According to GGA-PBE, monoclinic Co₂Pd₅Zn₂Ga (space group C2/m) has an energy of formation of -0.2 eV per atom.
At the RPBE level, trigonal In₂GaAsSb₂ (space group P3m1) (remark: without LO-TO splitting) shows a top optical phonon of 195 cm⁻¹.
At the GGA-PBEsol level, NaLiH2 (space group P4/mmm) (-1% biaxial strain in the (001) plane) shows a strain normal to the (001) plane of 0.399 %.
According to TPSS, orthorhombic MgCdZn₂O₄ (space group Ima2) (remark: doubtful: it includes the strain energy of another functional's geometry) has an energy relative to the Pm order of -0.375 meV/atom.